Simulation summary

According to HSE06, MgRh2Al (P4/mmm) has a density of states within about 0.2 eV of the Fermi level of 0.245 states/eV per atom and a mean Fermi velocity of 8.821 10⁵ m/s. At the TASK level, the (101) surface of Sc5Zn4Al (P4/mmm) (13.0 Å film) shows a density of states within about 0.2 eV of the Fermi level of 0.676 states/eV per atom. At the r²SCAN level, a (100)-oriented surface of monoclinic AuLa₄Ru (C2/c) (8.3-Å-thick slab) shows a density of states within about 0.2 eV of the Fermi level of 1.166 states/eV per atom. According to PBEsol, MnRh3Pt (P21/m) (remark: not the ground state) has a density of states within about 0.2 eV of the Fermi level of 1.181 states/eV per atom, a spin polarisation near the Fermi level of 25.33 %, a shear modulus (Hill average) of 132.6 GPa, a Young's modulus (Hill average) of 336.3 GPa, a largest spin moment on one atom of 2.919 μB and a Poisson's ratio (Hill average) of 0.268. At the r2SCAN+rVV10 level, a (110)-oriented surface of cubic LiMgPdSn (F-43m) (4.5-Å-thick slab) shows a density of states within about 0.2 eV of the Fermi level of 0.425 states/eV per atom. At the r²SCAN level, a (001)-oriented surface of monoclinic Au₃CuIn (P2₁/c) (12.5-Å-thick slab) (remark: doubtful) shows a density of states within about 0.2 eV of the Fermi level of 0.278 states/eV per atom. At the BEEF-vdW level, a film, in (110) orientation, of Ca₂In₃Pd₂ (ca. 8 Å thick, in the ordered crystal's own setting) shows a density of states within about 0.2 eV of the Fermi level of 0.527 states/eV per atom. At the HSE06 level, hexagonal ordered Nb₂CSi₀.₅Ge₀.₅ (P-6m2) shows a density of states within about 0.2 eV of the Fermi level of 0.290 states/eV per atom. At the LDA level, a (001)-oriented surface of cubic AgAl (Fd-3m) (8.0-Å-thick slab) shows a density of states within about 0.2 eV of the Fermi level of 0.450 states/eV per atom. At the EV93 level, Rh5Zn4Si (P4/mmm) shows a density of states within about 0.2 eV of the Fermi level of 0.402 states/eV per atom. At the HSE06 level, a (010)-oriented surface of monoclinic RuSiTa (P2₁/m) (3.7-Å-thick slab) shows a density of states within about 0.2 eV of the Fermi level of 0.538 states/eV per atom. According to rVV10, an atomically thin sheet of orthorhombic ScSe₅ (Cmcm) (1 ML) (remark: doubtful) has a density of states within about 0.2 eV of the Fermi level of 0.378 states/eV per atom. At the HSEsol+SOC level, tetragonal PRuSrZn (P4/nmm) shows a density of states within about 0.2 eV of the Fermi level of 0.335 states/eV per atom. According to PBEsol, a (110)-oriented surface of tetragonal Hf₅Ru₄Zn (P4/mmm) (9.1-Å-thick slab) has a density of states within about 0.2 eV of the Fermi level of 0.684 states/eV per atom. According to r2SCAN+SOC, the (0001) surface of TaSn2 (P6422) (14.8 Å film) has a density of states within about 0.2 eV of the Fermi level of 0.662 states/eV per atom. At the LDA level, a (10-11)-oriented surface of trigonal Cu₂Ni (P-3m1) (10.2-Å-thick slab) shows a density of states within about 0.2 eV of the Fermi level of 0.680 states/eV per atom. At the HISS level, the (010) surface of La3RuSn (P21/m) (10.9 Å film) shows a density of states within about 0.2 eV of the Fermi level of 0.608 states/eV per atom. According to PBEsol, monoclinic Na₂Ni₂S₄Ti (C2/m) has a density of states within about 0.2 eV of the Fermi level of 0.643 states/eV per atom, a shear modulus (Hill average) of 29.36 GPa, a Young's modulus (Hill average) of 76.14 GPa, a Poisson's ratio (Hill average) of 0.297, a longitudinal speed of sound in a polycrystal of 5.144 km/s and a transverse speed of sound in a polycrystal of 2.766 km/s. According to LDA, a (010)-oriented surface of orthorhombic ScZn₂Zr (Cmcm) (4.7-Å-thick slab) has a density of states within about 0.2 eV of the Fermi level of 1.516 states/eV per atom. At the HSE06 level, a (101)-oriented surface of tetragonal Al₄Mo₂Sc (I4/mmm) (12.3-Å-thick slab) shows a density of states within about 0.2 eV of the Fermi level of 0.307 states/eV per atom. According to r2SCAN+D3(BJ)-ATM, a (110)-oriented surface of tetragonal AgPdSc₂ (P4/mmm) (14.1-Å-thick slab) (remark: doubtful: the k-mesh, or the interpolation on it, may be too coarse) has a density of states within about 0.2 eV of the Fermi level of 0.730 states/eV per atom. According to HSEsol+SOC, monoclinic GeNiV (P2₁/m) has a density of states within about 0.2 eV of the Fermi level of 0.386 states/eV per atom. At the PBEsol level, the (010) surface of CrMoAs2 (Pmc21) (12.5 Å film) shows a density of states within about 0.2 eV of the Fermi level of 0.923 states/eV per atom. According to r²SCAN, a film, in (110) orientation, of CLa₅S₄ (~13 Å slab cut parallel to {210} of the cubic parent structure, with Ce occupying the outermost La sites) has a density of states within about 0.2 eV of the Fermi level of 0.479 states/eV per atom, a spin polarisation near the Fermi level of 14.09 % and a largest spin moment on one atom of 0.909 μB.